TASK run on oxygen interstitial near the heterointerface of an amorphous Al2O3 film on amorphous InGa3Zn2O8, 4.4 Å into amorphous InGa3Zn2O8 from interface 1, bonded to 1 In + 2 O at charge +2 and to 1 Ga + 1 In + 1 Zn at charge -2 (remark: one site in one model; shallow levels aren't counted; the defect moves or rebonds away from this site; its depth differs with its charge) finished: stable charge state q at EF = EV (amorphous InGa3Zn2O8) = 0.00 e, most stable charge state when EF lies at the CBM of a-InGa3Zn2O8 = -2 e
DFT-HSE06 run on Ga on Hf's site near the interface of amorphous HfO2 on amorphous InGa3Zn2O8, 0.5 Å into the amorphous HfO2 from interface 1, at a site bonded to 6 O (remark: one site in one model; shallow levels aren't counted) finished: stable charge state q at EF = EV (amorphous InGa3Zn2O8) = 0.00 e, most stable charge state when EF lies at the CBM of a-InGa3Zn2O8 = -1 e